monoclinic (P21/c) ZrO2 with Ce on 12.5% of the cation sites, with the dopants filling adjacent cation planes in turn, normal to the polar phase's c axis, stress-free, Zr28Ce4O64 cell | r²SCAN+rVV10 | mean Born effective charge of Ce 5.54 e | mean Born effective charge of Zr 5.37 e | mean Born effective charge of O -2.69 e
t-phase ZrO2 (space group P42/nmc) with 6.25 cation% Ce, clamped to the polar phase's (111) plane at +3% biaxial strain, in its own lowest orientation, one quasi-random Zr30Ce2O64 cell | r²SCAN+rVV10 (remark: the tetragonal cell is distorted, and is tetragonal only on average) | mean Born effective charge of Ce 5.45 e | mean Born effective charge of Zr 5.39 e | mean Born effective charge of O -2.70 e
t-phase HfO2 (space group P42/nmc) with 6.25 cation% Ce, clamped to the polar phase's (001) plane at -2% biaxial strain, in its own lowest orientation, one quasi-random Hf30Ce2O64 cell | r²SCAN+rVV10 | mean Born effective charge of Ce 5.36 e | mean Born effective charge of Hf 5.31 e | mean Born effective charge of O -2.65 e
t-phase HfO2 (space group P42/nmc) with 12.5 cation% Ce, clamped to the polar phase's (001) plane at +2% biaxial strain, in its own lowest orientation, one quasi-random Hf28Ce4O64 cell | r²SCAN+rVV10 (remark: the tetragonal cell is distorted, and is tetragonal only on average) | mean Born effective charge of Ce 5.42 e | mean Born effective charge of Hf 5.12 e | mean Born effective charge of O -2.58 e
t-phase Hf0.5Zr0.5O2 (space group P42/nmc) with 6.25 cation% Ce, clamped to the polar phase's (001) plane at -1% biaxial strain, in its own lowest orientation, one quasi-random Hf15Zr15Ce2O64 cell | r²SCAN+rVV10 | mean Born effective charge of Ce 5.38 e | mean Born effective charge of Hf 5.35 e | mean Born effective charge of Zr 5.44 e | mean Born effective charge of O -2.70 e